Simulation summary

crystal	symmetry	system	functional	long-time d-shell moment in the paramagnet (maximum over sites) [μB]	maximum short-time (τ = 0) d-shell moment [μB]
W5Ti2C3N4	#156	N-site O (site 3 of 4), 25% O-doped	PBEsol+DMFT	0.109	1.528